DFT results

| crystal | space group | theory | S-wave velocity of the polycrystalline material [km/s] | θ$_{D}$ from the mean sound velocity [K] |
|---|---|---|---|---|
| Nb2MoW5 | Immm | MACE-MPA-0 (machine-learned potential) | 2.837 | 372.5 |
| Sc$_{2}$GaF$_{9}$ | P-3m1, No. 164 | PET-MAD-S 1.6 (machine-learned potential) | 3.945 | 528.4 |